At the PBEsol on HSE06 geometries level, the point defect Ag_i in α-gallium mononitride (charge +2, spin 1/2, about Cs symmetry, nucleus: Ga with 4 N at 1.90 to 1.95 Å, 1.9 Å from the atom with the most spin) (remark: the isotropic part lacks core polarization) shows a gallium-69 contact hyperfine constant of -56.6 MHz and a ⁶⁹Ga anisotropic hyperfine parameter b (A∥ = a + 2b) of -0.89 MHz. At the PBEsol on HSE06 geometries level, Ti on Ga's site next to a vacancy of Ga in β-Ga2O3 in C2/m (charge +1, spin 1/2, on the Ga site with 4 O at a mean 1.84 Å and the Ga site with 4 O at a mean 1.84 Å, about C2 symmetry, nucleus: Ga with 6 O at 1.91 to 2.09 Å, 4.48 Å from the atom with the most spin, mean of 2 alike) (remark: the ground state is unsure; may be spin-contaminated; the isotropic part lacks core polarization) shows a gallium-69 contact hyperfine constant of 31.4 MHz and a ⁶⁹Ga anisotropic hyperfine parameter b (A∥ = a + 2b) of -0.17 MHz. At the PBEsol on HSE06 geometries level, v_P–H_i in zinc-blende gallium monophosphide (charge -1, spin 1/2, about Cs symmetry, nucleus: Ga with 4 P at 2.35 to 2.37 Å, 3.97 Å from the atom with the most spin) (remark: the isotropic part lacks core polarization) shows a gallium-69 contact hyperfine constant of 143 MHz and a ⁶⁹Ga anisotropic hyperfine parameter b (A∥ = a + 2b) of 6.52 MHz.